## rock-salt PrN (Fm3̄m), positive charge carriers (holes)
r²SCAN + SOC results
remark: The undoped crystal's own electrons and holes change the coefficient by 10 μV/K or more up to 10¹⁹ per cm³ at 300 K, up to 10²⁰ at 600 K and up to 10²⁰ at 900 K, and the second set's often at heavier doping and lower temperature too. Those values, of which some even have their sign reversed, hang on the gap, and on giving electrons and holes the same relaxation time. r2SCAN usually makes a gap too narrow. In the DFT code and without spin-orbit coupling, HSE06 gives these bands a gap of 0.54 eV
absolute Seebeck coefficient S(T = 600 K) at doping level N = 1e+18 cm⁻³: -39 uV/K
absolute Seebeck coefficient S(T = 600 K) at doping level N = 1e+19 cm⁻³: -1 uV/K
absolute Seebeck coefficient S(T = 600 K) at doping level N = 1e+20 cm⁻³: 203 uV/K
absolute Seebeck coefficient S(T = 600 K) at doping level N = 1e+21 cm⁻³: 131 uV/K

## inverse perovskite Sc₃AlC, positive charge carriers (holes)
r²SCAN + SOC results
remark: The undoped crystal's own electrons and holes change the coefficient by 10 μV/K or more up to 10²⁰ per cm³ at 300 K, up to 10²¹ at 600 K and up to 10²¹ at 900 K, and the second set's often at heavier doping and lower temperature too. Those values, of which some even have their sign reversed, hang on the overlap, and on giving electrons and holes the same relaxation time. r2SCAN can close a real gap. HSE06 gives these bands no gap
absolute Seebeck coefficient S(T = 300 K) at doping level N = 1e+18 cm⁻³: -33 uV/K
absolute Seebeck coefficient S(T = 300 K) at doping level N = 1e+19 cm⁻³: -32 uV/K
absolute Seebeck coefficient S(T = 300 K) at doping level N = 1e+20 cm⁻³: -20 uV/K
absolute Seebeck coefficient S(T = 300 K) at doping level N = 1e+21 cm⁻³: 45 uV/K

## NiCr₂Se₄ (C2/m), temperature: 600 K
r2SCAN meta-GGA results
Λ_median of heat-carrying phonons: 9.1 nm
median speed of heat-carrying phonons: 2.4 km/s
median τ of heat-carrying phonons: 3.7 ps

## NaNiIO₆ (P312), temperature: 600 K
r2SCAN meta-GGA results
lattice contribution to the thermal conductivity parallel to a: 8.4 W/(m·K)
κph ∥ b: 8.4 W/(m·K)
c-axis lattice thermal conductivity: 0.81 W/(m·K)

## Ba₂CuTaO₆ (Fm3̄m), temperature: 300 K
r2SCAN meta-GGA results
50% thermal conductivity accumulation frequency at 100 nm grain size: 90 1/cm
90% thermal conductivity accumulation frequency at 100 nm grain size: 331 1/cm

## Ba₅TeS₄ (C2/m)
HSE06 hybrid DFT results
ε∞: 4.55
refractive index (RI): 2.13
optical anisotropy Δn: 0.008
R (below Eg): 0.131
clamped-ion polarisability: 44.7 Å³ per formula unit

## La2TeO6 (P212121), at 300 K
r2SCAN meta-GGA results
phonon thermal conductivity in the a direction inside one 100 nm grain: 2.0 W/(m·K)
lattice thermal conductivity κL of an individual 100 nm crystallite along the b axis: 2.1 W/(m·K)
κL ∥ c (within one 100 nm grain): 1.9 W/(m·K)

## CaSnTeO6 (P-31c), holes
HSE06 + SOC results
remark: The holes are so heavy that they may hop rather than move in bands, which the calculation assumes
absolute Seebeck coefficient S(T = 600 K) at doping level N = 1e+18 cm⁻³: 828 uV/K
absolute Seebeck coefficient S(T = 600 K) at doping level N = 1e+19 cm⁻³: 630 uV/K
absolute Seebeck coefficient S(T = 600 K) at doping level N = 1e+20 cm⁻³: 432 uV/K
absolute Seebeck coefficient S(T = 600 K) at doping level N = 1e+21 cm⁻³: 238 uV/K

## chalcopyrite CuGaTe₂ (I4̄2d), Ga(2p3/2) photoemission peak
HSE06 hybrid DFT results
binding energy relative to the valence band maximum: 1114.34 eV

## PrZr2F11 (Ibam)
r2SCAN meta-GGA results
rms vibrational amplitude of praseodymium along a single axis at T = 298 K: 0.069 Å
rms vibrational amplitude of zirconium along a single axis at T = 298 K: 0.068 Å
rms vibrational amplitude of fluorine along a single axis at T = 298 K: 0.136 Å

## MoTe₂ (P6̄m2)
r²SCAN and r²SCAN+rVV10 results
remark: signs depend on the cell's orientation
Pockels tensor component r22: 0.06 pm/V

## AuInTe₂ (I4̄2m), conduction electrons
HSE06 + SOC results
maximum S²σ/τ at 300 K: 5.5 ×10¹⁰ W/(m K² s)
maximum S²σ/τ at 600 K: 18 ×10¹⁰ W/(m K² s)
maximum S²σ/τ at 900 K: 32 ×10¹⁰ W/(m K² s)